## TiNi2Si6 [No. 164], neutral V_Si (next to 1 Ni, 3 Si and 3 Ti), 36-atom cell
r²SCAN results
mean outward shift of the defect site's first shell of neighbours: 0.009 Å
largest shift of a host atom: 0.089 Å

## ScPd7As2 [I4/mmm], neutral As vacancy, 30-atom cell
r²SCAN results
mean outward shift of the defect site's first shell of neighbours: -0.048 Å
largest shift of a host atom: 0.107 Å